First-principles data

r2SCAN run on Ga2AgSr8 (space group Cm) finished: electric field gradient Vzz at Ag = 5.84 ×10²¹ V/m², asymmetry parameter of the electric field gradient at Ag = 0.33, electric field gradient Vzz at Ga = 7.24 ×10²¹ V/m², asymmetry parameter of the electric field gradient at Ga = 0.34, magnitude of e²qQ/h at the Ga site = 29.9 MHz, highest-frequency Ga NQR line = 15.2 MHz
r2SCAN run on AuPd2Hf2 (space group Cmcm) finished: electric field gradient Vzz at Hf = 6.33 ×10²¹ V/m²
r²SCAN+rVV10 run on HgSr2Li3Sb4 (space group P-4m2) finished: electric field gradient Vzz at Hg = -1.09 ×10²¹ V/m², asymmetry parameter of the electric field gradient at Hg = 0.00
r2SCAN run on PtPd4Nb5 (space group P4/mmm) finished: electric field gradient Vzz at Pt = -9.42 ×10²¹ V/m², asymmetry parameter of the electric field gradient at Pt = 0.00
r2SCAN run on Sn3AuRh4Sr2 (space group P-4m2) finished: electric field gradient Vzz at Au = 0.76 ×10²¹ V/m², asymmetry parameter of the electric field gradient at Au = 0.00
r²SCAN+rVV10 run on Re2HgO8 (space group P-3) finished: electric field gradient Vzz at Hg = -3.02 ×10²¹ V/m², asymmetry parameter of the electric field gradient at Hg = 0.00, magnitude of e²qQ/h at the Hg site = 28.3 MHz, highest-frequency Hg NQR line = 14.1 MHz, electric field gradient Vzz at Re = -3.54 ×10²¹ V/m²
r2SCAN run on AuMg11Y (space group C2/m) finished: electric field gradient Vzz at Au = -4.87 ×10²¹ V/m², asymmetry parameter of the electric field gradient at Au = 0.53, magnitude of e²qQ/h at the Au site = 64.5 MHz, highest-frequency Au NQR line = 33.7 MHz
r²SCAN+rVV10 run on Pt3Ag3Te8 (space group R-3m) finished: electric field gradient Vzz at Pt = -8.52 ×10²¹ V/m², asymmetry parameter of the electric field gradient at Pt = 0.97
r2SCAN run on InAuPd3 (space group Cmcm) finished: electric field gradient Vzz at Au = -13.7 ×10²¹ V/m², asymmetry parameter of the electric field gradient at Au = 0.29, magnitude of e²qQ/h at the Au site = 182 MHz, highest-frequency Au NQR line = 92.1 MHz
r2SCAN run on C15 Pt2Tm finished: electric field gradient Vzz at Pt = -25.2 ×10²¹ V/m², asymmetry parameter of the electric field gradient at Pt = 0.00
r2SCAN run on ZnIr3Mo2 (space group P4/mmm) finished: electric field gradient Vzz at Mo = 1.52 ×10²¹ V/m², magnitude of e²qQ/h at the Mo site = 0.808 MHz, highest-frequency Mo NQR line = 0.242 MHz
r2SCAN run on AlPtNi (space group I4mm) finished: electric field gradient Vzz at Pt = 2.86 ×10²¹ V/m², asymmetry parameter of the electric field gradient at Pt = 0.00